Q: What does GGA-PBEsol give for SnTiAgS4 (No. 74) (+1% uniaxial deformation along [001])?
A: The mean atomic volume is 21 A^3/atom.

Task: estimate the RPA@r2SCAN result for K2CaSe2 (No. 164).
Answer: formation energy from the elements -1.5 eV per atom

Task: estimate the mBJ result for copper metavanadate (No. 2) (biaxially strained by -2.4% in the (001) plane).
Answer: net spin moment 0.1 μB/atom

Q: What does HSE give for PdCo3Se4S4 (No. 12)?
A: The theoretical band gap is 0.0 eV.

Task: estimate the r2SCAN+SOC result for Ti4EuBa3O10 (No. 139).
Answer: net spin moment 0.3 μB/atom

Q: What does MACE-MPA-0 (machine-learned potential) give for Fe6Mn (No. 12) (+3% uniaxial deformation along [010]) (remark: not the ground state)?
A: The strain energy Es is 2.781 meV per atom and the applied uniaxial stress (σ > 0 for tension) is 1.664 GPa.

Q: What does HSE give for SiSn (P3m1) (remark: doubtful: the k-mesh, or the interpolation on it, may be too coarse)?
A: The theoretical Eg (direct) is 1.039 eV and the median photon energy of the optical transitions is 3.918 eV.

Q: What does rev-vdW-DF2 give for Mn2TiTe6 (No. 12)?
A: The mean density of states in a window of roughly ±0.2 eV centred on EF is 0.569 states/eV per atom, the spin polarization P close to the Fermi level is -46.18 % and the maximum site-projected spin moment is 2.665 μ_B.